Computed values

Calculations on a Xe atom (no bond to the surface) of reacted XeF2 (split into Xe (with no bond to the surface) and 2 × F (on Si)) on Si(100)-(2×1), with one Cl on each dimer atom (coverage 0.85 per nm²) with HSE06 ΔSCF on r2SCAN+rVV10 geometries (remark: not checked against measurements; other products may be lower) yield a shift in Xe 3d5/2 core ionisation energy relative to xenon attached to 2 F in XeF2 gas of -4.35 eV. With HSE06 ΔSCF on r2SCAN+rVV10 geometries, we obtain for a Xe atom (bonded to Zn of the surface) of reacted XeF2 (split into Xe (on Zn) and 2 × F (on Ga)) on bare a-InGaZnO4 surface (surface concentration Γ = 0.86 nm⁻²) (remark: not checked against measurements; one small patch, and a learned potential made the glass; other products may be lower) a shift in Xe 3d5/2 core ionisation energy relative to xenon attached to 2 F in XeF2 gas of -3.11 eV.